Calculated properties

[r2SCAN meta-GGA] Zn5Ca2Si3 in P-4m2: wavelength of the dip in R(λ) = 610 nm, reflectance at the dip minimum = 58 %